First-principles data

According to r2SCAN, cubic Sr4Zn intermetallic in Pm-3m (using the Sr4Ag cell parameters) has an average nearest-neighbor distance ⟨dNN⟩ of 3.404 Å and a mean bond length between the Zn site and its 6 nearest neighbours of 3.144 Å.
At the r2SCAN level, wolframite-type scandium tantalate (uniaxially strained by -3% along [010], zero transverse strain) shows an average nearest-neighbor distance ⟨dNN⟩ of 1.941 Å, a shortest Sc nearest-neighbour distance of 2.055 Å and a d_max from Sc to its first coordination shell of 2.142 Å.